Calculated properties

Calculations on Re on Al's site in alpha-Al2O3 [R-3c] (net spin 2 μB at charge 0 and 1 μB at charge -1) with DFT-HSE06 yield a configuration-coordinate difference ΔQ between the q = 0 and q = -1 equilibrium geometries of 1.31 amu^½ Å and a largest atomic displacement between the 0 and -1 charge states of 0.10 Å. Calculations on C on Si's site next to interstitial F in diamond cubic Si [Fd-3m] (net spin 1 μB at charge 0 and 0 μB at charge -1, in a metastable form at charge -1) with DFT-HSE06 (remark: one charge is never the lowest (negative U); one charge would lose its carrier to a band) yield a configuration-coordinate difference ΔQ between the q = 0 and q = -1 equilibrium geometries of 2.03 amu^½ Å and a largest atomic displacement between the 0 and -1 charge states of 0.33 Å. Calculations on Fe on Zr's site in monoclinic ZrO2 [P21/c] (net spin 5 μB at charge +1 and 4 μB at charge 0) with DFT-HSE06 (remark: the spin is unsure) yield a configuration-coordinate difference ΔQ between the q = +1 and q = 0 equilibrium geometries of 2.85 amu^½ Å and a largest atomic displacement between the +1 and 0 charge states of 0.23 Å. With DD-r2SCAN, we obtain for Ti on Hf's site next to interstitial N in monoclinic HfO2 [P21/c] (net spin 0 μB at charge +1 and 1 μB at charge 0, in a metastable form at charge 0) (remark: one charge is never the lowest (negative U)) a configuration-coordinate difference ΔQ between the q = +1 and q = 0 equilibrium geometries of 1.69 amu^½ Å and a largest atomic displacement between the +1 and 0 charge states of 0.13 Å. With HISS, we obtain for an O interstitial (O_i) in wurtzite ZnO (net magnetization 1 μB (q = +1), 0 μB (q = 0)) a configuration-coordinate difference ΔQ between the q = +1 and q = 0 equilibrium geometries of 2.90 amu^½ Å and a largest atomic displacement between the +1 and 0 charge states of 0.19 Å. Calculations on Co on Ge's site in rutile GeO2 [P42/mnm] (net spin 0 μB at charge -1 and 1 μB at charge -2, in a metastable form at charge -2) with DD-r2SCAN (remark: a lower electronic state was found) yield a configuration-coordinate difference ΔQ between the q = -1 and q = -2 equilibrium geometries of 1.31 amu^½ Å and a largest atomic displacement between the -1 and -2 charge states of 0.12 Å. Calculations on the Sn–vacancy pair (Sn_C–V_C) in cubic diamond (C) (net magnetization 1 μB (q = -1), 0 μB (q = -2)) with HISS yield a configuration-coordinate difference ΔQ between the q = -1 and q = -2 equilibrium geometries of 0.18 amu^½ Å and a largest atomic displacement between the -1 and -2 charge states of 0.01 Å. Calculations on an O vacancy near the interface of SiO2 on Si(111) (2.4 Å into the amorphous SiO2 from interface 1, at a site bonded to 2 Si) with DFT-HSE06 (remark: one site in one model; one charge is only metastable; its rebonding leaves an atom further out short of a bond; this method missed its lab check; includes rebonding) yield a configuration-coordinate difference ΔQ between the +2 and 0 charge states of 19.4 amu^½ Å. With DFT-HSE06, we obtain for interstitial O near the interface of HfSiO4 on Si(001) (0.5 Å into the Si from interface 2, the lower (001) face of Si against HfSiO4, bonded to 3 Si at charge +2, bonded to 2 Si at charge -2) (remark: one site in one model; a metastable level; its rebonding leaves an atom further out short of a bond; this method missed its lab check) a configuration-coordinate difference ΔQ between the -1 and -2 charge states of 1.8 amu^½ Å. Calculations on P on N's site next to a vacancy of Ga in wurtzite GaN [P63mc] (net spin 0 μB at charge -1 and 1 μB at charge -2) with DFT-r2SCAN (remark: the same atoms are lower as another defect) yield a configuration-coordinate difference ΔQ between the q = -1 and q = -2 equilibrium geometries of 3.60 amu^½ Å and a largest atomic displacement between the -1 and -2 charge states of 0.45 Å. With DFT-r2SCAN, we obtain for the Ge–vacancy complex (Ge_Al–V_N) in w-AlN (total magnetic moment 1 μB for q = -1 and 0 μB for q = -2, metastable configuration at q = -2) (remark: one charge is never the lowest (negative U)) a configuration-coordinate difference ΔQ between the q = -1 and q = -2 equilibrium geometries of 3.07 amu^½ Å and a largest atomic displacement between the -1 and -2 charge states of 0.26 Å. With DD-r2SCAN, we obtain for the S–C complex (S_C–C_i) in 4H-SiC [P6_3mc] (at a hexagonal (h) C lattice site, total spin moment 1 μB in the +1 charge state and 0 μB in the 0 charge state, a metastable rather than ground state in the 0 charge state) a configuration-coordinate difference ΔQ between the q = +1 and q = 0 equilibrium geometries of 1.90 amu^½ Å and a largest atomic displacement between the +1 and 0 charge states of 0.27 Å. With DFT-r2SCAN, we obtain for Ta on Cd's site in zinc-blende CdTe [F-43m] (net spin 1 μB at charge +2 and 2 μB at charge +1) a configuration-coordinate difference ΔQ between the q = +2 and q = +1 equilibrium geometries of 2.79 amu^½ Å and a largest atomic displacement between the +2 and +1 charge states of 0.07 Å. With DFT-r2SCAN, we obtain for the O–vacancy complex (O_As–V_As) in cubic GaAs (total magnetic moment 0 μB for q = +2 and 1 μB for q = +1, metastable configuration at q = +2) (remark: one charge is never the lowest (negative U)) a configuration-coordinate difference ΔQ between the q = +2 and q = +1 equilibrium geometries of 7.69 amu^½ Å and a largest atomic displacement between the +2 and +1 charge states of 0.63 Å. Calculations on Bi at the Ga position (Bi_Ga) in β-Ga2O3 (Ga site in a shell of 6 O, mean radius 2.00 Å, charge states +2 and +1 with net moments of 0 μB and 1 μB respectively) with DFT-r2SCAN yield a configuration-coordinate difference ΔQ between the q = +2 and q = +1 equilibrium geometries of 2.10 amu^½ Å and a largest atomic displacement between the +2 and +1 charge states of 0.15 Å. Calculations on Co at the Ti position (Co_Ti) in tetragonal SrTiO3 (net magnetization 2 μB (q = +1), 1 μB (q = 0)) with DFT-HSE06 (remark: the same atoms are lower as another defect; the spin is unsure; depends on the cell's size; may include a distortion of the host itself) yield a configuration-coordinate difference ΔQ between the q = +1 and q = 0 equilibrium geometries of 2.16 amu^½ Å and a largest atomic displacement between the +1 and 0 charge states of 0.16 Å. Calculations on the Si vacancy (V_Si) in zircon (ZrSiO4) (total magnetic moment 0 μB for q = -2 and 1 μB for q = -3, metastable configuration at q = -3) with DFT-HSE06 (remark: one charge is never the lowest (negative U)) yield a configuration-coordinate difference ΔQ between the q = -2 and q = -3 equilibrium geometries of 2.35 amu^½ Å and a largest atomic displacement between the -2 and -3 charge states of 0.15 Å. With DFT-r2SCAN, we obtain for P at the O position (P_O) in rutile SnO2 (total magnetic moment 0 μB for q = +7 and 1 μB for q = +6, metastable configuration at q = +6) (remark: it has rearranged away from the named sites; one charge is never the lowest (negative U); an unsure charge correction) a configuration-coordinate difference ΔQ between the q = +7 and q = +6 equilibrium geometries of 3.07 amu^½ Å and a largest atomic displacement between the +7 and +6 charge states of 0.14 Å. With HISS, we obtain for Tc at the In position (Tc_In) in cubic In2O3 (In site, CN = 6 (O), d_avg = 2.19 Å, M = 2 μB (q = +2), 3 μB (q = +1), metastable at q = +1) a configuration-coordinate difference ΔQ between the q = +2 and q = +1 equilibrium geometries of 2.36 amu^½ Å and a largest atomic displacement between the +2 and +1 charge states of 0.19 Å. With DFT-HSE06, we obtain for the Si–H complex (Si_N–H_i) in β-Si3N4 (N site, CN = 3 (Si), d_avg = 1.73 Å, M = 0 μB (q = +2), 1 μB (q = +1), metastable at q = +1) (remark: one charge is never the lowest (negative U); the pair isn't bound at some charges) a configuration-coordinate difference ΔQ between the q = +2 and q = +1 equilibrium geometries of 2.07 amu^½ Å and a largest atomic displacement between the +2 and +1 charge states of 0.30 Å. With DFT-HSE06, we obtain for interstitial B in α-quartz SiO2 [P3221] (net spin 1 μB at charge +2 and 0 μB at charge +1, in a metastable form at charge +2) (remark: one charge is never the lowest (negative U)) a configuration-coordinate difference ΔQ between the q = +2 and q = +1 equilibrium geometries of 3.78 amu^½ Å and a largest atomic displacement between the +2 and +1 charge states of 0.33 Å. Calculations on interstitial O near the interface of amorphous Al2O3 on bixbyite In2O3(001) (0.0 Å into the amorphous Al2O3 from interface 2, bonded to 2 Al + 1 O at charge +2, bonded to 4 In at charge -2) with DFT-HSE06 (remark: one site in one model; not converged with the cell's size; this method missed its lab check; includes rebonding) yield a configuration-coordinate difference ΔQ between the +2 and 0 charge states of 11.7 amu^½ Å. Calculations on Li on Mg's site in MgO [Fm-3m] (net spin 1 μB at charge 0 and 0 μB at charge -1) with DFT-HSE06 yield a configuration-coordinate difference ΔQ between the q = 0 and q = -1 equilibrium geometries of 1.24 amu^½ Å and a largest atomic displacement between the 0 and -1 charge states of 0.19 Å. Calculations on interstitial O near the interface of Al2SiO5 on GaN(0001) (0.0 Å into the amorphous Al2SiO5 from interface 2, the N face, (000-1), of GaN against Al2SiO5, bonded to 1 Al + 3 Ga at charge +2, bonded to 1 Ga + 2 Si at charge -2) with DFT-HSE06 (remark: one site in one model; includes a wider rearrangement of the stack; the defect moves or rebonds away from this site; its depth differs with its charge; this method missed its lab check; includes rebonding) yield a configuration-coordinate difference ΔQ between the +2 and 0 charge states of 22.7 amu^½ Å.